| formula | case | functional | remark | Mg 2p3/2 BE (vs. E_vac of the adsorbate-free surface, one-point calibration to experiment) [eV] |
|---|---|---|---|---|
| bare MgO(100) | surface Mg atom (bonded to 5 O, and to O of the adsorbate; 0.1 Å above the adsorbate-free surface's top heavy atom) beside intact adsorbed hexafluoroacetylacetone (enol), coverage 0.71 per nm² | r2SCAN ΔSCF on r2SCAN+rVV10 geometries | its lab check passed, but had no case like this; its calibration, in a metal, may not carry over; at best metastable, as a reacted form is lower; a bond of the surface opens | 53.76 |